{"formula": "CaF2", "sg": "Fm-3m", "case": "interstitial F, net spin 0 μB at charge +1 and 1 μB at charge 0", "xc": "DD-r2SCAN", "remark": "the spin is unsure; may be a broken-symmetry spin state; such values missed their lab check", "classical (Franck-Condon) emission energy for radiative electron capture at charge +1 [eV]": 6.51, "vertical optical transition energy for hole ionization at q = +1 [eV]": 6.25}
{"formula": "HfSiO4 (hafnium silicate)", "sg": "#141", "case": "silicon-on-hafnium antisite, spin state with total moment 1 μB for defect charge +1 and 0 μB for defect charge 0", "xc": "r²SCAN", "remark": "the same atoms are lower as another defect; such energies were too low in their lab check", "classical (Franck-Condon) emission energy for radiative electron capture at charge +1 [eV]": 5.24, "vertical optical transition energy for hole ionization at q = +1 [eV]": 0.75}
{"formula": "diamond cubic Si", "sg": "Fd-3m", "case": "As on Si's site next to interstitial Si, net spin 0 μB at charge +3 and 1 μB at charge +2", "xc": "r²SCAN", "remark": "one charge is never the lowest (negative U); the pair isn't bound at some charges; one charge would lose its carrier to a band; such energies were too low in their lab check", "classical (Franck-Condon) emission energy for radiative electron capture at charge +3 [eV]": 0.59, "vertical optical transition energy for hole ionization at q = +3 [eV]": 0.19}
{"formula": "C", "sg": "Fd-3m", "case": "Re on C's site, net spin 2 μB at charge +1 and 1 μB at charge 0", "xc": "r²SCAN", "remark": "such energies were too low in their lab check", "classical (Franck-Condon) emission energy for radiative electron capture at charge +1 [eV]": 3.18, "vertical optical ionization energy, electron to the conduction band, initial charge state 0 [eV]": 3.26, "classical (Franck-Condon) emission energy for radiative hole capture at charge 0 [eV]": 1.10, "vertical optical transition energy for hole ionization at q = +1 [eV]": 1.18}
{"formula": "rutile (titanium dioxide)", "case": "technetium substituting for titanium, spin state with total moment 1 μB for defect charge +2 and 2 μB for defect charge +1", "xc": "HISS", "remark": "depends on the cell's size; such values missed their lab check", "classical (Franck-Condon) emission energy for radiative electron capture at charge +2 [eV]": 1.57, "vertical optical ionization energy, electron to the conduction band, initial charge state +1 [eV]": 3.66}
{"formula": "monoclinic hafnium oxide", "sg": "#14", "case": "oxygen divacancy, 4-fold Hf-coordinated O site (mean distance 2.20 Å) and 4-fold Hf-coordinated O site (mean distance 2.20 Å), total magnetic moment 0 μB for q = 0 and 1 μB for q = -1, metastable configuration for q = 0", "xc": "HSE06", "remark": "such energies were too low in their lab check", "classical (Franck-Condon) emission energy for radiative electron capture at charge 0 [eV]": 0.15, "vertical optical ionization energy, electron to the conduction band, initial charge state -1 [eV]": 1.56}
{"formula": "m-zirconia", "case": "fluorine substituting for oxygen, O site with 3 Zr ligands, mean bond length 2.09 Å, net spin moment 0 μB when the charge is +1 and 1 μB when it is 0", "xc": "HISS", "remark": "the host also self-traps holes; such values missed their lab check", "classical (Franck-Condon) emission energy for radiative hole capture at charge 0 [eV]": 4.86}
{"formula": "cubic Sc2O3", "sg": "Ia-3", "case": "Mg on Sc's site, on the Sc site with 6 O neighbours at a mean 2.12 Å, net spin 2 μB at charge +1 and 1 μB at charge 0", "xc": "DD-r2SCAN", "remark": "the same atoms are lower as another defect; such values missed their lab check", "classical (Franck-Condon) emission energy for radiative electron capture at charge +1 [eV]": 4.16, "vertical optical transition energy for hole ionization at q = +1 [eV]": 2.55}
{"formula": "alpha-alumina", "sg": "#167", "case": "technetium substituting for aluminum, spin state with total moment 1 μB for defect charge -1 and 0 μB for defect charge -2", "xc": "HISS", "remark": "a lower electronic state was found; such values missed their lab check", "classical (Franck-Condon) emission energy for radiative electron capture at charge -1 [eV]": 0.57, "vertical optical ionization energy, electron to the conduction band, initial charge state -2 [eV]": 3.13, "classical (Franck-Condon) emission energy for radiative hole capture at charge -2 [eV]": 6.31, "vertical optical transition energy for hole ionization at q = -1 [eV]": 8.87}
{"formula": "hexagonal La2O3", "sg": "P-3m1", "case": "Co on La's site, net spin 2 μB at charge -2 and 1 μB at charge -3", "xc": "HISS", "remark": "it has rearranged away from the named sites; a lower electronic state was found; the host also self-traps holes; such values missed their lab check", "classical (Franck-Condon) emission energy for radiative hole capture at charge -3 [eV]": 4.47}
{"formula": "Si2N2O (disilicon dinitride oxide)", "sg": "#36", "case": "iron substituting for silicon, spin state with total moment 3 μB for defect charge +1 and 4 μB for defect charge 0", "xc": "HISS", "remark": "the spin is unsure; such values missed their lab check", "classical (Franck-Condon) emission energy for radiative electron capture at charge +1 [eV]": 5.81, "vertical optical transition energy for hole ionization at q = +1 [eV]": 1.62}
{"formula": "cubic cadmium telluride", "case": "zirconium substituting for cadmium, spin state with total moment 0 μB for defect charge +2 and 1 μB for defect charge +1", "xc": "HISS", "remark": "such values missed their lab check", "classical (Franck-Condon) emission energy for radiative electron capture at charge +2 [eV]": 0.72, "vertical optical ionization energy, electron to the conduction band, initial charge state +1 [eV]": 1.31, "classical (Franck-Condon) emission energy for radiative hole capture at charge +1 [eV]": 0.54, "vertical optical transition energy for hole ionization at q = +2 [eV]": 1.13}
{"formula": "alpha-quartz silica", "sg": "#154", "case": "carbon substituting for oxygen next to arsenic substituting for silicon, spin state with total moment 1 μB for defect charge +2 and 0 μB for defect charge +1", "xc": "DD-r2SCAN", "remark": "it has rearranged away from the named sites; the same atoms are lower as another defect; such values missed their lab check", "classical (Franck-Condon) emission energy for radiative electron capture at charge +2 [eV]": 6.42, "vertical optical ionization energy, electron to the conduction band, initial charge state +1 [eV]": 9.42, "classical (Franck-Condon) emission energy for radiative hole capture at charge +1 [eV]": 1.16, "vertical optical transition energy for hole ionization at q = +2 [eV]": 4.16}
{"formula": "ordered Hf0.5Zr0.5O2", "sg": "#7", "case": "oxygen divacancy, Hf2Zr2-coordinated O site (⟨d⟩ 2.19 Å) and Hf2Zr2-coordinated O site (⟨d⟩ 2.19 Å), net magnetization 1 μB at charge +1, 0 μB at charge 0, charge +1 in a metastable form", "xc": "r²SCAN", "remark": "the host also self-traps holes; such energies were too low in their lab check", "classical (Franck-Condon) emission energy for radiative hole capture at charge 0 [eV]": 2.40, "vertical optical transition energy for hole ionization at q = +1 [eV]": 3.85}
{"formula": "B4 zinc oxide", "case": "zinc-site vacancy next to silver substituting for zinc, spin state with total moment 1 μB for defect charge 0 and 0 μB for defect charge -1", "xc": "HSE06", "remark": "a lower electronic state was found; such energies were too low in their lab check", "classical (Franck-Condon) emission energy for radiative electron capture at charge 0 [eV]": 0.93, "vertical optical ionization energy, electron to the conduction band, initial charge state -1 [eV]": 2.45, "classical (Franck-Condon) emission energy for radiative hole capture at charge -1 [eV]": 0.10, "vertical optical transition energy for hole ionization at q = 0 [eV]": 1.61}
{"formula": "diamond-cubic germanium", "case": "boron–vacancy pair, spin state with total moment 1 μB for defect charge 0 and 0 μB for defect charge -1", "xc": "HSE06", "remark": "the spin is unsure; the pair isn't bound at some charges; such energies were too low in their lab check", "classical (Franck-Condon) emission energy for radiative electron capture at charge 0 [eV]": 0.51, "vertical optical ionization energy, electron to the conduction band, initial charge state -1 [eV]": 0.75, "vertical optical transition energy for hole ionization at q = 0 [eV]": 0.28}
{"formula": "InGaZnO4", "sg": "P2/m", "case": "N on O's site next to Zn on Ga's site, with its cations ordered, on the O site with 2 Ga + 2 Zn neighbours at a mean 1.99 Å, net spin 2 μB at charge +2 and 1 μB at charge +1, in a metastable form at charge +2", "xc": "r²SCAN", "remark": "one charge is never the lowest (negative U); such energies were too low in their lab check", "classical (Franck-Condon) emission energy for radiative electron capture at charge +2 [eV]": 0.37, "vertical optical transition energy for hole ionization at q = +2 [eV]": 1.42}
{"formula": "ZrSiO4 (zirconium silicate)", "sg": "#141", "case": "zirconium-site vacancy, net magnetization 0 μB (q = 0), 1 μB (q = -1), metastable geometry for q = -1", "xc": "HISS", "remark": "a lower electronic state was found; one charge is never the lowest (negative U); such values missed their lab check", "classical (Franck-Condon) emission energy for radiative electron capture at charge 0 [eV]": 0.58, "vertical optical transition energy for hole ionization at q = 0 [eV]": 6.84}
{"formula": "cubic Y2O3", "sg": "Ia-3", "case": "Cu on Y's site, on the Y site with 6 O neighbours at a mean 2.28 Å, net spin 1 μB at charge +1 and 2 μB at charge 0, in a metastable form at charge +1", "xc": "DD-r2SCAN", "remark": "may be a broken-symmetry spin state; such values missed their lab check", "classical (Franck-Condon) emission energy for radiative electron capture at charge +1 [eV]": 4.35, "vertical optical ionization energy, electron to the conduction band, initial charge state 0 [eV]": 6.66}
{"formula": "wurtzite gallium nitride", "case": "nitrogen-site vacancy next to oxygen substituting for nitrogen, net magnetization 0 μB (q = +2), 1 μB (q = +1), metastable geometry for q = +2", "xc": "HISS", "remark": "the pair isn't bound at some charges; such values missed their lab check", "classical (Franck-Condon) emission energy for radiative electron capture at charge +2 [eV]": 0.31, "vertical optical ionization energy, electron to the conduction band, initial charge state +1 [eV]": 1.96, "classical (Franck-Condon) emission energy for radiative hole capture at charge +1 [eV]": 2.10, "vertical optical transition energy for hole ionization at q = +2 [eV]": 3.75}
{"formula": "beta-silicon nitride", "case": "oxygen substituting for nitrogen next to aluminum substituting for silicon, N site with 3 Si ligands, mean bond length 1.73 Å, net spin moment 1 μB when the charge is -1 and 0 μB when it is -2", "xc": "HISS", "remark": "one charge is never the lowest (negative U); the pair isn't bound at some charges; such values missed their lab check", "classical (Franck-Condon) emission energy for radiative electron capture at charge -1 [eV]": 0.36, "vertical optical ionization energy, electron to the conduction band, initial charge state -2 [eV]": 3.13, "classical (Franck-Condon) emission energy for radiative hole capture at charge -2 [eV]": 3.49, "vertical optical transition energy for hole ionization at q = -1 [eV]": 6.26}
{"formula": "4H-silicon carbide", "sg": "#186", "case": "fluorine interstitial defect next to a silicon-site vacancy, Si_k site, net magnetic moment 2 μB when the charge is -1 and 1 μB when it is -2", "xc": "HSE06", "remark": "the spin is unsure; such energies were too low in their lab check", "classical (Franck-Condon) emission energy for radiative electron capture at charge -1 [eV]": 0.25, "vertical optical ionization energy, electron to the conduction band, initial charge state -2 [eV]": 1.01, "classical (Franck-Condon) emission energy for radiative hole capture at charge -2 [eV]": 2.13, "vertical optical transition energy for hole ionization at q = -1 [eV]": 2.89}
{"formula": "periclase (magnesium oxide)", "case": "magnesium-site vacancy, spin state with total moment 2 μB for defect charge 0 and 1 μB for defect charge -1", "xc": "r²SCAN", "remark": "less sure for a partly filled level; such energies were too low in their lab check", "classical (Franck-Condon) emission energy for radiative electron capture at charge 0 [eV]": 4.89, "vertical optical transition energy for hole ionization at q = 0 [eV]": 0.80}
{"formula": "zinc-blende ZnS", "case": "silver substituting for zinc, spin state with total moment 1 μB for defect charge 0 and 0 μB for defect charge -1", "xc": "HISS", "remark": "such values missed their lab check", "classical (Franck-Condon) emission energy for radiative electron capture at charge 0 [eV]": 2.91, "vertical optical ionization energy, electron to the conduction band, initial charge state -1 [eV]": 3.49, "classical (Franck-Condon) emission energy for radiative hole capture at charge -1 [eV]": 0.43, "vertical optical transition energy for hole ionization at q = 0 [eV]": 1.01}